DFT results

Q: What does PBE give for ordered Zr₀.₅Ti₀.₅WSi₂ (space group Pmm2) (+1% (100) biaxial strain, out-of-plane dimension fixed)?
A: The DOS near E_F (about ±0.2 eV) is 0.465 states/eV per atom, the strain-induced change in total energy is 3.945 meV per atom and the average in-plane stress (tensile positive) is 3.883 GPa.